Simulation summary

Ag₂S₃ (R3̄m) (at p = 5 GPa) was studied in HSE06+D3(BJ), where its volume equals 16.1 Å³/atom.
ordered Hg₀.₄Cd₀.₆Te (R3m) was studied in Stillinger-Weber (force field), where its volume equals 33.9 Å³/atom.
BaSbAs (P21/m) was studied in PBEsol, where its volume equals 31.3 Å³/atom.
CsAs₄N₃O₆ (P6/mmm) was studied in PET-OMat-S (machine-learned potential), where its volume equals 19.2 Å³/atom.
Within SevenNet-l3i5 (machine-learned potential), NaLiGeTeO₆ (R3) is found to have a volume of 12.3 Å³/atom.
Mg2AlBiO6 (R3) was studied in PBEsol, where its volume equals 10.7 Å³/atom.
Ti₂Nb₂WRu₃ (P4mm) was studied in PBEsol, where its volume equals 15.1 Å³/atom.
Within Stillinger-Weber (force field), Hg₂ZnSeTe₂ (P3m1) (at p = 6 GPa) is found to have a volume of 26.7 Å³/atom.